First-principles data

[ωB97M-V//PBE0-D3(BJ)] gas-phase reaction AlHEt2 → AlHEt + Et (remark: not checked against measurements): ΔH_diss(298 K) of the bond = 327.9 kJ/mol, Gibbs free energy change of the reaction at 298 K and 1 bar = 274 kJ/mol, Gibbs free energy change of the reaction at 500 K and 1 bar = 235 kJ/mol, Gibbs free energy change of the reaction at 700 K and 1 bar = 196 kJ/mol